{"compound": "HfFeSi₂ (001)", "space_group": "Immm", "method": "DFT (r2SCAN)", "F adsorption energy (r2SCAN) [eV]": -1.988}
{"compound": "Lu₃Ag₄Sn₄", "space_group": "Immm", "method": "DFT (r2SCAN)", "cell volume per atom [Å3/atom]": 22.5}
{"compound": "2H-SiC", "space_group": "P6₃mc", "method": "G₀W₀@r²SCAN, before the exciton", "calculated G₀W₀ quasiparticle gap (excitonic effects neglected) [eV]": 3.51}
{"compound": "CdInF₅", "space_group": "C2/c", "method": "an optimally tuned hybrid with spin-orbit coupling", "calculated bandgap energy [eV]": 8.27}
{"compound": "La₄AsTe₃", "space_group": "Cmmm", "method": "r²SCAN+rVV10", "E_f [eV per atom]": -1.87}
{"compound": "SnSb₂Te₄", "space_group": "R3̄m", "method": "hybrid DFT (HSE06)", "calculated smallest valence-to-conduction band separation at the same k-point [eV]": 0.55}
{"compound": "Sb2TeSe2", "space_group": "R-3m", "method": "optB86b-vdW", "net spin moment [μB per atom]": 0.00}
{"compound": "Ce₃TlO (100)", "space_group": "Pm3̄m", "method": "r²SCAN+rVV10", "surface energy σ [J/m^2]": 1.15}
{"compound": "LiGe₂Te₃", "space_group": "C2/m", "system": "neutral missing Ge atom, Ge-rich", "method": "r²SCAN+rVV10", "E_form [eV]": 0.46}
{"compound": "L10 FePt", "system": "double counting: fixed, kelvin: 600", "method": "r²SCAN+DMFT at 600 K with a fixed double counting, paramagnetic", "DMFT spectral gap in the paramagnetic state [eV]": 0.0}
{"compound": "SrZrGeO5", "space_group": "C2/c", "method": "DFT (r2SCAN)", "net spin moment [μB per atom]": 0.00}
{"compound": "Zn₄O₃S", "space_group": "I4̄2m", "method": "r²SCAN+rVV10", "E_f [eV per atom]": -1.43}
{"compound": "Ag₂CdSiTe₂Se₂", "space_group": "C2", "method": "hybrid DFT (HSE06)", "calculated smallest valence-to-conduction band separation at the same k-point [eV]": 1.32}
{"compound": "Ca₄Al₁₅ (011̄2)", "space_group": "R3̄m", "method": "DFT (r2SCAN)", "surface energy σ [J/m^2]": 0.60}
{"compound": "YRh₃B₂", "space_group": "P6/mmm", "method": "r²SCAN+rVV10", "equilibrium crystal shape (ECS) elongation": 1, "degree of flatness of the equilibrium particle shape": 1.12, "percentage area of the main crystallographic form in the equilibrium habit [%]": 25, "weighted surface energy γ̄ (Wulff shape) [J/m^2]": 2.28, "formation energy at a particle size of 5 nm [eV per atom]": -0.543, "sphericity Ψ of the equilibrium particle shape": 0.97}
{"compound": "monoclinic LiVO₃", "space_group": "C2/c", "method": "r²SCAN+rVV10", "crystallographic density Dx [g/cc]": 3.10, "energy above the lowest-energy combination of other phases [meV per atom]": 14, "atomisation energy per atom [eV per atom]": 5.57, "experimental value": "density 3.005 g/cm³ (single crystal, Archimedes)"}